{"formula": "Ba2OsN4", "sg": "P21/m, monoclinic", "case": "189Os Mössbauer spectrum", "xc": "r2SCAN meta-GGA", "quadrupolar coupling constant at the Os nucleus [mm/s]": 3.00, "electric field gradient (EFG) V_zz at osmium nuclei [×10²¹ V/m²]": 4.22, "η_Q(Os)": 0.87}
{"formula": "Co12Zn2P7", "sg": "P-6, hexagonal", "xc": "r2SCAN + SOC", "magnetic anisotropy energy density [MJ/m³]": -0.18, "magnetocrystalline anisotropy energy [meV per magnetic atom]": -0.086}